Calculated properties

Q: What does HSE06 give for tetragonal LaScPd2(110) surface (space group P4/mmm, tetragonal) (4.8 Å thick)?
A: The density of states within about 0.2 eV of the Fermi energy is 0.574 states/eV per atom.

Q: What does r2SCAN+D3(BJ) give for a 2D sheet of orthorhombic NbTe5 (space group Cmcm, orthorhombic) (2 monolayers)?
A: The density of states within about 0.2 eV of the Fermi energy is 0.410 states/eV per atom.